DFT results

| crystal | space group | method | result |
|---|---|---|---|
| Cs2AgFeCl6 double perovskite | - | r2SCAN+U+rVV10 | mean spins with what they induce (Fe) 5 μB |
| Na2CoGeO4 | Pc | r2SCAN+U | mean spins with what they induce (Co) 3 μB |
| NaZr2VF11 | C2/m | r2SCAN+U | mean spins with what they induce (V) 3 μB |
| FeSiF6 | P-1 | r2SCAN+U | mean spins with what they induce (Fe) 4 μB |
| ZnCoFe4O8 | R3m | DFT (r2SCAN) | mean spins with what they induce (Co) 2.73 μB |
| La8CoIn2 | C2/m | DFT (r2SCAN) | mean spins with what they induce (Co) 0.49 μB |
| BaEuMgSb2 | Cmc2_1 | r2SCAN+U | mean spins with what they induce (Eu) 6.96 μB |
| BaSrRu2O8 | R-3 | DFT (r2SCAN) | mean spins with what they induce (Ru) 2 μB |
| Cs3MoBr7 | Cm | r2SCAN+U+rVV10 | mean spins with what they induce (Mo) 2 μB |
| LaMgMnSnO6 | Pc | r2SCAN+U | mean spins with what they induce (Mn) 4 μB |
| InV(BF4)F2 | P1 | r2SCAN+U+rVV10 | mean spins with what they induce (V) 3 μB |
| RbCoMnCl6 | P1 | r2SCAN+U+rVV10 | mean spins with what they induce (Co) 3 μB; mean spins with what they induce (Mn) 4 μB |